The etch step (*Ge)2(*GeH)SiH + HF(g) → (*Ge)(*GeH)SiHF + *GeH (HF breaking the Si-Ge back bond) on (2×1)-reconstructed Si₀.₅Ge₀.₅(100) surface with each dimer atom terminated by one hydrogen atom (at the Si that starts bonded to H at 1.49, Ge at 2.38, Ge at 2.39 and Ge at 2.45 Å, whose 2.39 Å bond breaks, 1.22 nm² cell) was studied in transition-state theory on rev-vdW-DF2//r²SCAN+rVV10 (remark: r2SCAN+rVV10 missed its lab check on barriers; one random arrangement of the alloy), where its log10 of the rate of crossing the barrier in s⁻¹ (from the gas at 1 Torr, per free site, 25 °C) equals -17.3, its log10 of the rate of crossing the barrier in s⁻¹ (from the gas at 1 Torr, per free site, 250 °C) equals -8.5, its log10 of the rate of crossing the barrier in s⁻¹ (from the gas at 1 Torr, per free site, 600 °C) equals -3.7, its log10 of the rate constant of crossing the barrier in s⁻¹ (from the adsorbed state, 25 °C) equals -11.6 and its log10 of the rate constant of crossing the barrier in s⁻¹ (from the adsorbed state, 250 °C) equals -1.6.

Within optB88-vdW//rev-vdW-DF2, acac adsorbed on Ni/Si-terminated NiSi(010) (axes b < a < c) (acac: acetylacetonate) (remark: the same calculation in rev-vdW-DF2 missed its lab check) is found to have a formation energy (against CH4(g), H2O(g) and H2(g)) of 2.39 eV.

Within LAK on r²SCAN geometries, InP (F-43m) at a substitutional Cd doping level of 7.3×10²⁰ cm⁻³ (In-site dopant fraction x = 3.7%) (periodic array of neutral dopants, at the undoped r2SCAN+rVV10 lattice, no spin-orbit coupling) (remark: the same calculation in HSE06 missed its lab check) is found to have a calculated change in the band gap on doping (between the host-like band edges) of -0.044 eV.

Within r²SCAN+rVV10, one Pt atom on free-standing monolayer 1H-MoS2 with O in place of both S atoms of one column (at the transition state for passing through) is found to have a deformation energy of the sheet of 7.18 eV.

a free-standing (101) slab of polar orthorhombic (Pca21) HfO₂ with 8 cation layers (polar axis c, with 4 H2O taken up on each face per 36 Å² cell) was studied in r²SCAN+rVV10 (remark: not checked against measurements; it may have no barrier to the lower form; only metastable), where its mean cation Bader charge in cation layer 1 (counted from the polarization's positive face) equals 2.67 e, its mean cation Bader charge in cation layer 2 (counted from the polarization's positive face) equals 2.66 e, its mean cation Bader charge in cation layer 3 (counted from the polarization's positive face) equals 2.66 e, its mean cation Bader charge in cation layer 4 (counted from the polarization's positive face) equals 2.66 e, its mean cation Bader charge in cation layer 5 (counted from the polarization's positive face) equals 2.67 e and its mean cation Bader charge in cation layer 6 (counted from the polarization's positive face) equals 2.66 e.

The reaction Be (adatom) + In (top layer) → Be (top layer) + In (adatom) (incorporation of an adatom) on clean InP(110) surface (1.47 nm² cell) was studied in RPBE//r²SCAN+rVV10 (remark: not checked against measurements), where its incorporation energy (negative if favourable) equals -1.85 eV.

gaseous GaH2Et⁺ (doublet, cation of: ethyldihydridogallium) was studied in ωB97X-D3(BJ), where its Ga-H distance (center to ligand) equals 1.532 Å, its Ga-C distance (center to ligand) equals 2.289 Å, its smallest C-Ga-H angle equals 102 degrees, its largest C-Ga-H angle equals 104 degrees and its H-Ga-H angle equals 154 degrees.

An O atom (neighbours In at 2.02 Å (which has 4 O), In at 2.04 Å (5 O), In at 2.27 Å (6 O)) in a-In-Zn-O (cation ratio In:Zn = 1:1) (defect-free, quenched sample 2) was studied in HSE06 ΔSCF on r²SCAN geometries (remark: not checked against measurements; a learned potential made the glass), where its core-level O 1s binding-energy shift (relative to its element's mean in the defect-free film) equals 0.17 eV.